tetragonal RbIrCdIn2 (space group P4/mmm, tetragonal) was studied in DFT-r2SCAN, where its reflectance at 450 nm equals 46 %, its reflectance at 550 nm equals 42 %, its reflectance at 633 nm equals 41 % and its reflectance at 650 nm equals 41 %.

K2Tl3InI6 (space group C2/m) was studied in r²SCAN+rVV10, where its 3p orbital population per K atom (occupied states) equals 6.0, its K 3p-band center vs. VBM (occupied states) equals -13.63 eV, its 6s orbital population per Tl atom (occupied states) equals 2.0, its Tl 6s-band center vs. VBM (occupied states) equals -4.52 eV, its 6p orbital population per Tl atom (occupied states) equals 0.9 and its 5s orbital population per In atom (occupied states) equals 1.9.

Within DFT-HSE06, rhombohedral NbHTe2 (space group R3m, rhombohedral) is found to have a calculated direct band gap of 2.06 eV, a calculated band gap including spin-orbit coupling of 1.45 eV and a calculated lowest direct energy gap with spin–orbit effects of 1.89 eV.

Within r²SCAN+U, LaMnTeO6 (space group C2/c) is found to have a Curie temperature of 4.0 K, a mean-field ordering temperature of 6.4 K, a θ_CW of 6.4 K, a spin-wave bandwidth of 1.5 meV, a spin stiffness D of 3.1 meV Å² and a micromagnetic exchange stiffness of 0.04 pJ/m.